Ag2Au6Sn (Immm, orthorhombic) was studied in DFT-r2SCAN, where its electronic density of states near the Fermi level (within about 0.4 eV) equals 0.273 states/eV per atom and its mixing energy relative to Ag8Sn and Au8Sn in the I4/mmm structure equals -47.17 meV per atom.